{"formula": "interstitial H in amorphous In-Sn-O with an In/Sn atomic ratio of 9/1", "case": "Fermi energy at E_C, chemical potential set by ½H2", "xc": "HISS", "remark": "a learned potential made the glass; the activation energy is too high, to judge by measurements on In-Ga-Zn oxides", "standard deviation across samples of the minimum formation energy plus long-range diffusion barrier, charge +1 [eV]": 0.12}
{"formula": "third saddle point along the aqueous H2O2-mediated Hf-O bond breaking of Hf(OH)3-OHf(OH)3 (cluster model for HfO2), with H2O2 keeping its O-O bond", "case": "3 further explicit waters, etchant at 1 mol/L, a path on which the metal first binds the new group; at this point: H transfer", "xc": "ωB97M-V/SMD//B3LYP-D4", "Hf(central)–O(leaving) Wiberg index": 0.46, "IAO charge on the central Hf atom [e]": 1.68, "q_IAO(leaving O) [e]": -0.82}
{"formula": "rutile germanium dioxide", "case": "Cu_i diffusion, path: the lowest for long-range travel along one line, charge +1", "xc": "r2SCAN", "remark": "not checked against measurements", "diffusion energy barrier [eV]": 0.10}
{"formula": "gas-phase dissociative electron attachment e⁻ + YCl3(NCMe) → YCl3⁻ + MeCN", "case": "NCMe: acetonitrile", "xc": "CCSD(T)//ωB97X-D3(BJ)", "remark": "not checked against measurements", "thermochemical threshold at 0 K [eV]": -0.18}
{"formula": "2H-stacked WS2 (P63/mmc) in which chlorine substitutes for 1.56% of the sulfur atoms (impurity density 5.7×10²⁰ cm⁻³)", "case": "bulk layered crystal, periodic neutral dopants, undoped r2SCAN+rVV10 lattice, site symmetry m, no SOC", "xc": "r2SCAN on r2SCAN+rVV10 geometries", "remark": "not checked against measurements; another form is close in energy, and other methods may prefer it; other states lie between the host-like edges", "theoretical shift in bandgap energy from the undoped to the doped crystal (host-like band edges) [eV]": -0.020}
{"formula": "CO* → C* + O* over Si-terminated TaSi2(10-12) bearing 15.7 Si adatoms/nm²", "case": "in-plane cell area 1.53 nm²", "xc": "harmonic transition-state theory on rev-vdW-DF2", "remark": "this method missed its lab check on clean surfaces' barriers; an adsorbed state may be short-lived; the layer has a lower arrangement that the search missed; the saddle has no imaginary mode on a rigid slab; the surface itself rearranges; the layer is metastable", "log10 of the rate constant of the forward reaction in s⁻¹ at 200 °C": 5.4, "log10 of the rate constant of the forward reaction in s⁻¹ at 300 °C": 6.6, "log10 of the rate constant of the forward reaction in s⁻¹ at 400 °C": 7.4}
{"formula": "monolayer-H-terminated 4H-SiC(000-1), one H per surface C atom, after adsorbing 6.1 HCl per nm²", "case": "removal of one surface atom as SiCl3(g), surface area of 0.98 nm² per cell", "xc": "rev-vdW-DF2//r2SCAN+rVV10", "remark": "not checked against measurements; a rebuilt layer, which a real surface needn't reach; an upper bound; on the hexagonally stacked one of this polytype's two terraces", "lowest-energy removal cost among the sites examined, any ligands taken off the surface [eV]": 2.94}
{"formula": "aqueous Si-B bond cleavage of SiF3-BH3⁻ (boron-doped silicon cluster model) by OH⁻", "case": "explicit solvation by 3 further H2O, 1 mol dm⁻³ etchant, by an associative mechanism", "xc": "DLPNO-CCSD(T)/CBS//B3LYP-D4 plus ωB97M-V/SMD solvation", "remark": "this method missed its lab check; continuum solvation is poor at so high a charge", "Gibbs energy change ΔG for forming the prereaction complex from the separated reactants at 25 °C [kJ/mol]": 41.4, "G(TS1) − G(separated reactants) for Si–O formation at 25 °C [kJ/mol]": 71.9, "G(first intermediate, adduct) − G(separated reactants) at 25 °C [kJ/mol]": 31.8, "ΔG(separated reactants → TS2) at 25 °C (H transfer) [kJ/mol]": 119.6, "free energy of intermediate 2 (an adduct) with respect to the isolated reactants at 25 °C [kJ/mol]": 19.9, "ΔG‡ for H transfer via TS3 measured from the separated reactants at 25 °C [kJ/mol]": 23.6}
{"formula": "alpha-alumina", "sg": "R-3c", "case": "defect pair of calcium at the aluminum position and chlorine at the oxygen position, charge +1, spin 1/2, about C1 symmetry, nucleus: Al with 6 O at 1.85 to 1.97 Å, 1.87 Å from the atom with the most spin", "xc": "HSE06", "remark": "the isotropic part lacks core polarization", "isotropic component of the aluminum-27 hyperfine interaction [MHz]": -12.1, "axial part b of the aluminum-27 hyperfine interaction (A∥ = A_iso + 2b) [MHz]": 0.78}
{"formula": "reaction Co(acac)2* → Co(CH3C(O)CHC(CH2)O)(acac)* + H* on Co/Si-terminated CoSi(100) precovered with 5.1 CH3 per nm²", "case": "1.56 nm² cell, acac: acetylacetonate", "xc": "RPBE//rev-vdW-DF2", "remark": "any barrier to entering the layer is left out", "transition-state energy referenced to the vapor-phase reactant [eV]": 3.36}
{"formula": "Ru/Os(0001) (single adatom, B step, triangular microfacet)", "xc": "r2SCAN+rVV10", "remark": "functionals disagree on its spin", "energy at the lower step edge relative to the terrace [eV]": -0.730}
{"formula": "amorphous indium gallium zinc oxide with an atomic ratio of In:Ga:Zn = 1:1:2", "case": "O atom (bonded to 2 In, 1 Ga and 1 Zn; 2.99 Å from the defect) at an O vacancy with one H 3.1 Å away (charge -1; as H on metal; the missing O was bonded to 1 In, 1 Ga and 2 Zn; the metals nearest to the vacant site are In at 1.7 Å, In at 2.1 Å, Zn at 2.2 Å, Ga at 2.7 Å and Zn at 3.2 Å)", "xc": "LAK on r2SCAN geometries", "remark": "such values missed their lab check; a learned potential made the glass; metals trap two of the electrons, and in HSE06 such forms are almost never as stable as charge +1; includes a lasting rearrangement of the glass", "¹⁷O quadrupolar coupling constant C_Q [MHz]": -2.61}